First-principles data

Ir3PtGe4 (Pm), Ru substituting for Ir (site 1 of 3), 1 in 12 by r²SCAN+SOC (remark: doubtful: it includes the strain energy of another functional's geometry) => substitution energy 0.36 eV
GeSi₁₃ (Cm), Ga dopant on a Si site (site 7 of 7), 1 out of 65 by PET-OMat-S (machine-learned potential) => substitution energy 0.32 eV
CaAsSe3 (P1), Sb substituting for Se (site 4 of 6), 1 in 18 by HSE => substitution energy 1.50 eV
ordered Ga₀.₃₇₅Al₀.₆₂₅P₀.₅As₀.₅ (P1), Sn dopant on a Ga site (site 3 of 3), 1 out of 6 by HSE (remark: doubtful: it includes the strain energy of another functional's geometry) => substitution energy 2.00 eV
trigonal BaSi₂ (P3̄m1), Ta dopant on a Ba site, 1 out of 9 by PET-MAD-S 1.6 (machine-learned potential) => substitution energy 2.89 eV
hexagonal Ni₃In, Au dopant on a Ni site, 1 out of 18 by MS1 (remark: doubtful: it includes the strain energy of another functional's geometry) => substitution energy 0.06 eV
MoSi2-type Ti₂Pd (I4/mmm), Al dopant on a Ti site, 1 out of 18 by HSE => substitution energy -0.47 eV
SnSb₂Te₄ (R3̄m), Re dopant on a Sb site, 1 out of 8 by rVV10 => substitution energy 2.22 eV
Ca₂IrInN (P4/mmm), Pt dopant on an Ir site, 1 out of 6 by OFR2 (remark: doubtful: it includes the strain energy of another functional's geometry) => substitution energy 0.06 eV
AlB2-type YB₂, Na dopant on an Y site, 1 out of 8 by r²SCAN => substitution energy 2.92 eV
Nb₃Ir (Pm3̄n), Lu dopant on a Nb site, 1 out of 24 by TM (remark: doubtful: it includes the strain energy of another functional's geometry) => substitution energy 0.78 eV
MgLa4Ru (F-43m), Mn substituting for Ru, 1 in 4 by r²SCAN+rVV10 (remark: doubtful: it includes the strain energy of another functional's geometry) => substitution energy 1.45 eV
Zr₂TiS₃Se₃, Ta dopant on a Zr site (next to 3 S and 3 Se) in a sheet, 1 out of 6 by PET-OMat-S (machine-learned potential) => substitution energy 1.53 eV
Sr₁₀Si₁₀O (C2/m), Ba dopant on a Sr site (14-fold site), 1 out of 20 by GGA-PBEsol => substitution energy 0.75 eV
SrCuBi (P6₃/mmc), Cd dopant on a Cu site, 1 out of 8 by vdW-DF (remark: doubtful: it includes the strain energy of another functional's geometry) => substitution energy 0.46 eV
Ba₂Au₆ZnGa (R3̄m), Cd dopant on a Ga site, 1 out of 4 by r²SCAN+SOC (remark: doubtful: it includes the strain energy of another functional's geometry) => substitution energy 0.96 eV
Tl₂InBiBr₆ (R3), Cl dopant on a Br site (site 2 of 2), 1 out of 18 by r²SCAN => substitution energy -0.27 eV
ordered PtSSe₀.₅Te₀.₅ (P2₁/m), Br dopant on a S site (site 1 of 2), 1 out of 8 by rev-vdW-DF2 => substitution energy 0.44 eV
RuO₂ (P4₂/mnm), Ca dopant on a Ru site, 1 out of 8 by HSE (remark: doubtful: it includes the strain energy of another functional's geometry) => substitution energy -1.69 eV
Sr₆RhPt (P3̄1c), Al dopant on a Pt site, 1 out of 4 by GGA-PBEsol => substitution energy 2.31 eV
Zr₃CN (R3m), Hf dopant on a Zr site (next to 3 N), 1 out of 21 by MACE-MPA-0 (machine-learned potential) => substitution energy -0.07 eV
rhombohedral Bi2Se3 (R-3m), K substituting for Bi, 1 in 14 by PET-OMAD-S+D3(BJ) (machine-learned potential) => substitution energy -0.30 eV
ordered Si₀.₅Ge₀.₃₇₅Sn₀.₁₂₅ (Cmm2), Co dopant on a Si site (next to 1 Ge, 2 Si and 1 Sn), 1 out of 16 by HSE (remark: doubtful: it includes the strain energy of another functional's geometry) => substitution energy 1.63 eV
Zr₃Zn₃N (Fd3̄m), Si dopant on a Zn site (12-fold site), 1 out of 12 by HSE => substitution energy -0.63 eV
Pb2Sn2S3Se (Pm), Al substituting for Sn (next to 4 S and 2 Se), 1 in 8 by GGA-PBEsol => substitution energy -0.23 eV
Ca₄OCl₆ (P6₃mc), F dopant on an O site, 1 out of 4 by SevenNet-0 (machine-learned potential) => substitution energy -1.02 eV
Te (P3₁21), substitutional In, 1 out of 27 by vdW-DF (remark: doubtful: it includes the strain energy of another functional's geometry) => substitution energy 0.25 eV
ordered Cd₀.₅Hg₀.₅Se₀.₅Te₀.₅ (P4̄m2), As dopant on a Te site (next to 4 Hg), 1 out of 8 by PBEsol+D3(BJ) => substitution energy 0.90 eV
wolframite-type ScTaO₄ (P2/c), Cd dopant on a Sc site, 1 out of 4 by r²SCAN => substitution energy 8.66 eV
Sr₅Bi₂O₂ (P4/mmm), F dopant on an O site, 1 out of 8 by BLYP (remark: doubtful: it includes the strain energy of another functional's geometry) => substitution energy -0.07 eV
GaB₄P₅ (Imm2), Al dopant on a B site (site 1 of 2), 1 out of 12 by PET-MAD-S 1.6 (machine-learned potential) => substitution energy 0.50 eV
Ti₄Sn₂CP (P3̄m1), N dopant on a C site, 1 out of 4 by r²SCAN => substitution energy -1.45 eV